Calculations on gaseous Hf(OMe)4(thf)⁺ (doublet, cation of: tetramethoxo(tetrahydrofuran)hafnium) with ωB97X-D3(BJ) yield a max. Hirshfeld spin population of one OCH3 group of 0.94 and a Hirshfeld spin population on the tetrahydrofuran ligand of 0.00.